When α-Zr<sub>2</sub>O(PO<sub>4</sub>)<sub>2</sub> is calculated with r2SCAN, the magnetic moment is 0.00 μB per atom.
When Sc<sub>12</sub>Ni<sub>6</sub>Al in Im-3 is calculated with r²SCAN+rVV10, the elongation of the equilibrium shape is 1, the flatness of the equilibrium shape is 1, the mean surface energy of the equilibrium shape is 1.62 J/m², the formation energy of a 5 nm particle is -0.114 eV per atom, the sphericity of the equilibrium shape is 0.98 and the share of the equilibrium shape on {100} is 16.5 %.
When CuGaOS in P4/nmm is calculated with r2SCAN, the bulk modulus is 115 GPa.
When Ag2GaAlO4 in P-3m1 is calculated with HSE06 (remark: the crystal is unstable), the energy to give off O2 is 0.61 eV per molecule.
We ran r2SCAN on the (1 1 0) facet of AgZn<sub>2</sub>InS<sub>4</sub> in I-4 and found that its surface energy is 0.80 J/m².
We ran r2SCAN on YF2 in I4/mmm and found that its density is 5.05 g/cm³, its cohesive energy is 5.59 eV/atom and its states at Fermi level is 0.259 per eV per atom.
When ZrNb<sub>2</sub>C<sub>3</sub> in P-3m1 is calculated with r2SCAN, the phonon-limited resistivity at 300 K is 28.6 μΩ cm.
When the (0001) facet of ScRuAl in P-6m2 is calculated with r2SCAN, the work function is 3.98 eV.
We ran r2SCAN on Cu<sub>2</sub>HgSiSe<sub>3</sub>S in Pmn2<sub>1</sub> and found that its shear modulus is 27 GPa and its Young's modulus is 71 GPa.
When the (11-23) surface of Cd2Al2O5 in R3m is calculated with r2SCAN, the surface energy is 0.52 J/m².
We ran r2SCAN on Gd<sub>2</sub>PdAl<sub>6</sub>Si<sub>4</sub> in R-3m and found that its energy of the cheapest swap of two unlike atoms is 1.33 eV.
When AgCuInGaTe4 in I-4 is calculated with r2SCAN, the volume is 30.5 Å³ per atom.
When PrBi7Zr6O24 in P1 is calculated with the free ion's multiplets, the free f ion's effective moment at 300 K is 3.6 μB.
We ran TDDFT on the F centre (PBE0, in an embedded cluster) on Rb<sub>4</sub>OI<sub>2</sub> in I4/mmm and found that its mean energy of the F centre's absorption band by TDDFT is 1.89 eV, its photon energy of the lowest part of the F centre's band by TDDFT is 1.824 eV and its splitting of the F centre's band by TDDFT is 0.20 eV.
We ran r²SCAN+rVV10 on MgIn<sub>2</sub>O<sub>4</sub> in Imma and found that its volume is 12.4 Å³ per atom.
We ran r2SCAN on NaCuTe<sub>2</sub> in P4/nmm and found that its magnetic moment is 0.00 μB per atom.